(110)-oriented AuO surface (I41/a, no. 88), d_slab = 12.0 Å | HSE | calculated bandgap 0.00 eV
Y2C3N6 (C2/m), Cd substituting for Y, 1 in 8 | vdW-DF2 | cell spin magnetic moment 1 μ_B | maximum spin magnetic moment on a single atom 0.149 μ_B
Mg8ScPt6 (R-3), neutral Mg vacancy (11-fold site), 30-atom cell, from the pure elements | HSE (remark: doubtful: it includes the strain energy of another functional's geometry) | defect formation enthalpy ΔHf 2.15 eV
(110)-oriented RuPdGa2 surface (P4/mmm, no. 123), d_slab = 8.6 Å | HSE | DOS near EF (about ±0.2 eV) 0.279 states/eV per atom
Ti4SbN2S (P-6m2, no. 187) | GGA-PBEsol | V/N 12.9 Å³ per atom
MgMn2Pd5 (C2/m, no. 12), Zn at the Pd position (next to 2 Mg, 4 Mn and 6 Pd), sublattice concentration 1/20 | HSE (remark: doubtful: it includes the strain energy of another functional's geometry) | substitutional energy 0.56 eV
Cu2AsO4 (I41/amd), neutral O interstitial, 28-atom cell | r²SCAN | maximum atomic displacement in the host lattice 0.738 angstrom
PdAuCuSn2, film with its surfaces parallel to the (11-20) planes, thickness: approx. 9 Å, indexing: ordered cell, substitution: Bi for outermost Sn | BEEF-vdW | DOS near EF (about ±0.2 eV) 0.398 states/eV per atom
Hf2STe3 (Pm), P substituting for Te (site 2 of 3), 1 in 12 | r2SCAN+D3(BJ) | lattice parameter along the a axis 6.666 angstrom | unit-cell parameter b 3.837 angstrom | cell length c 6.669 angstrom | ⟨dNN⟩ (dopant site, 3-fold coordination) 2.527 angstrom | lattice volume change on a per-atom basis -2.515 %
V4Pt5Au (P4/mmm, no. 123) | r²SCAN | V/N 14.5 Å³ per atom
Cs2LiAlCl6 (Fm-3m, no. 225), Pb at the Al position, sublattice concentration 1/4 | RS-DDH | calculated maximum gap around the Fermi energy 4.558 eV | calculated HOMO-LUMO gap 2.005 eV | cell spin magnetic moment 1 μ_B | maximum spin magnetic moment on a single atom 0.269 μ_B
MnP-type PdGe (Pnma), (110) surface, 9.1 Å film | r²SCAN | electron work function 4.48 eV
(010)-oriented Co2PtNi3 surface (Amm2, no. 38), d_slab = 7.7 Å | EAM (force field) | surface formation energy 2.38 J/m^2
Cd2Hg4STe5 (P3m1), neutral S-on-Te antisite (site 5 of 5), 36-atom cell | HSE | calculated HOMO-LUMO gap 0.000 eV
CaNi4Sn6 (I-42m, no. 121) | MACE-MPA-0 (machine-learned potential) | V/N 20.0 Å³ per atom
ZrTa2SiC4 (P3m1, no. 156), Hf at the Zr position, sublattice concentration 1/4 | SCAN+rVV10 | DOS near EF (about ±0.4 eV) 0.419 states/eV per atom